At the rev-vdW-DF2 level, the reaction Al(C2H5)* → Al* + C2H5* on Al/Cu-terminated η2-CuAl(001) (axes b < c < a) shows a stretched Al-C bond length in the TS geometry (bond breaking) of 3.22 angstrom, an absolute value of the transition-state imaginary frequency, frozen slab of 23 cm^-1, a net atomic Bader charges summed over the adsorbate in the transition state of -0.77 e and a zero-point energy correction to the forward activation energy of -0.03 eV.

At the rev-vdW-DF2 level, the reaction Al(C2H5)2(acac)* → Al(C2H5)(acac)* + C2H5* on Al/Cu-terminated θ-CuAl2(101) (acac: acetylacetonate) (remark: the saddle has no imaginary mode on a rigid slab; the surface itself rearranges; the barrier may be too low, as DFT didn't follow the whole path; the barrier may be far too high, as the path may not begin at the reactant's lowest pose) shows a stretched Al-C bond length in the TS geometry (bond breaking) of 2.36 angstrom, a net atomic Bader charges summed over the adsorbate in the transition state of -1.39 e and a zero-point energy correction to the forward activation energy of -0.02 eV.

At the rev-vdW-DF2 level, the elementary step AlH(CH₃)₂F* → AlH(CH₃)F* + CH₃* on RuAl(110) with mixed Al/Ru termination shows a stretched Al-C bond length in the TS geometry (bond breaking) of 2.12 angstrom, an absolute value of the transition-state imaginary frequency, frozen slab of 41 cm^-1, a net atomic Bader charges summed over the adsorbate in the transition state of -0.48 e and a zero-point energy correction to the forward activation energy of -0.07 eV.

According to rev-vdW-DF2, Al(CH₃)₂Cl* → Al(CH₃)Cl* + CH₃* on F-precovered (9.8 nm⁻²) Al/Ir-terminated IrAl(110) (1.02 nm² cell) (remark: the layer has a lower arrangement that the search missed; the barrier may be too high, as the path starts above the reactants' lowest state; the saddle has no imaginary mode on a rigid slab; the surface itself rearranges; the layer rearranges into a higher form than its reference, and a lower one may exist; the search may have missed a lower arrangement of the layer; may include a further rebuilding of the surface; an earlier saddle may be higher; further bonds break past the saddle) has a stretched Al-C bond length in the TS geometry (bond breaking) of 3.17 angstrom, a net atomic Bader charges summed over the adsorbate in the transition state of 0.74 e and a zero-point energy correction to the forward activation energy of -0.07 eV.